Simulation summary

## osmium monosilicide (Pm-3m), osmium atoms randomly occupying silicon lattice sites, 6.1 per 100 lattice sites, or 12% of the Si sites, begun with parallel moments
PBEsol results
remark: relaxed without spin
mean absolute value of the on-site magnetic moments m<sub>i</sub>: 0.00 Bohr magnetons
largest absolute magnetic moment on any atom: 0.71 Bohr magnetons

## titanium trialuminide (I4/mmm), titanium atoms randomly occupying aluminum lattice sites, D022 structure, 12.0 per 100 lattice sites, or 16% of the Al sites, begun with parallel moments
PBEsol results
remark: from only two cells; relaxed without spin
mean absolute value of the on-site magnetic moments m<sub>i</sub>: 0.00 Bohr magnetons
largest absolute magnetic moment on any atom: 0.15 Bohr magnetons

## trinickel silicide (Pm-3m), randomly located silicon vacancy defects (V_Si), 5.8 per 100 lattice sites, or 23% of the Si sites, begun with parallel moments
LDA on PBEsol geometries results
mean absolute value of the on-site magnetic moments m<sub>i</sub>: 0.08 Bohr magnetons
largest absolute magnetic moment on any atom: 0.44 Bohr magnetons

## titanium monosilicide (Pnma), randomly located silicon vacancy defects (V_Si), 12.0 per 100 lattice sites, or 24% of the Si sites, begun with parallel moments
LDA on PBEsol geometries results
remark: the lattice partly rebuilt itself on relaxing; a cell changed shape, which a film might not allow; not fully relaxed; relaxed without spin
mean absolute value of the on-site magnetic moments m<sub>i</sub>: 0.00 Bohr magnetons
largest absolute magnetic moment on any atom: 0.00 Bohr magnetons